Calculated properties

According to LAK, HfSi$_{3}$C$_{4}$ (P3m1) (remark: doubtful: it includes the strain energy of another functional's geometry) has an energy of formation of -0.2 eV per atom.
According to MACE-MPA-0 (machine-learned potential), AlSc$_{2}$InN$_{4}$ (I4/mmm) has an energy of formation of -1.1 eV per atom.
According to DFT (r2SCAN), Ru$_{3}$NiGeSi$_{3}$ (Pm) has an energy of formation of -0.5 eV per atom.
At the PBE+D3(BJ) level, MoReS2Se2 (P3m1) shows an energy of formation of -0.5 eV per atom.
According to MACE-MPA-0 (machine-learned potential), GeSb$_{2}$S$_{4}$ (R3m) (remark: doubtful: it includes the strain energy of another functional's geometry) has an energy of formation of -0.2 eV per atom.
According to PBE+D3(BJ), HfTi$_{4}$S$_{5}$Se$_{5}$ (P3m1) has an energy of formation of -1.3 eV per atom.
At the RPBE level, HfZrSi$_{4}$N$_{6}$ (P3m1) (remark: doubtful: it includes the strain energy of another functional's geometry) shows an energy of formation of -0.6 eV per atom.
At the SevenNet-0 (machine-learned potential) level, ZrSiO4 (F-43m) shows an energy of formation of -3.0 eV per atom. Experimentally, ZrSiO4 (tetragonal, I41/amd) has a formation enthalpy of -3.437 eV/atom.
At the DFT (PBEsol) level, LiHg$_{3}$Ga$_{3}$Bi (P4mm) shows an energy of formation of -0.1 eV per atom.
According to DFT (PBE), TiTa (R$\bar{3}$m) (remark: doubtful: it includes the strain energy of another functional's geometry) has an energy of formation of 0.2 eV per atom.
According to revPBE, Zr$_{4}$RuPt$_{3}$Si$_{4}$ (Pm) (remark: doubtful: it includes the strain energy of another functional's geometry) has an energy of formation of -1.1 eV per atom.
According to SevenNet-l3i5 (machine-learned potential), a 2D sheet of VS$_{2}$ has an energy of formation of -0.9 eV per atom.